We ran rev-vdW-DF2 on the reaction MoCp2Cl2* + Al* → MoCp2Cl* + AlCl* on Mo(110) precovered with 14.3 Al per nm² (1.75 nm² of surface per periodic cell) (remark: this method missed its lab check on clean surfaces' barriers; the barrier may be too high, as the path starts above the reactants' lowest state; a lower path, on which other bonds change too, may exist) and found that its activation barrier with respect to the separately adsorbed reactants is 0.78 eV.
When the reaction C2H5* + O* → CH3CH* + OH* on Rh(100) is calculated with rev-vdW-DF2 (remark: this method missed its lab check), the activation barrier with respect to the separately adsorbed reactants is 0.83 eV.
When the reaction Cu(hfac)(cod)* + H* → Cu(cod)* + Hhfac* on Al/Cu-terminated η2-CuAl(001) (axes b < c < a) (Hhfac: hexafluoroacetylacetone (enol), cod: 1,5-cyclooctadiene, hfac: hexafluoroacetylacetonate) is calculated with RPBE//rev-vdW-DF2 (remark: an adsorbed state has a lower form, perhaps behind a barrier; a lower path, on which other bonds change too, may exist; the path's real top is probably higher; probably too high; only an estimate, as no saddle converged), the activation barrier with respect to the separately adsorbed reactants is 1.32 eV.
When the reaction Ti(CH3CH(CH3)O)2* + H* → Ti(CH3CH(CH3)O)* + CH3CH(CH3)OH* on Si/Ti-terminated Ti5Si3(0001) is calculated with optB88-vdW//rev-vdW-DF2 (remark: the same calculation in rev-vdW-DF2 missed its lab check; the program warned about an electronic state), the activation barrier with respect to the separately adsorbed reactants is 3.22 eV.
We ran rev-vdW-DF2 on the surface reaction Al(CH3)2* + ZrI4* → Al(CH3)2I* + ZrI3* on Al-terminated D0_23-ZrAl3(110) (remark: this method missed its lab check; close to its periodic image, so may depend on the cell's size; only an estimate, as no saddle converged) and found that its activation barrier with respect to the separately adsorbed reactants is 0.56 eV.
When the reaction Ru(C2H5)Cp(CO)2* + O* → Ru(C2H5)Cp(CO)* + CO2* on Ru(10-15) precovered with 5.9 O per nm² (1.69 nm² of surface per periodic cell) is calculated with r2SCAN+rVV10//rev-vdW-DF2 (remark: the same calculation in rev-vdW-DF2 missed its lab check on clean surfaces' barriers; the layer rearranges into a higher form than its reference, and a lower one may exist; the barrier may be far too high, as the path may not begin at the reactant's lowest pose; the search may have missed a lower arrangement of the layer; the barrier may be too low, as DFT didn't follow the whole path; DFT didn't follow the whole path), the activation barrier with respect to the separately adsorbed reactants is 1.35 eV.